{"compound": "ScZrN2", "space_group": "P4/mmm, no. 123", "method": "TM", "computed band gap [eV]": 0.00}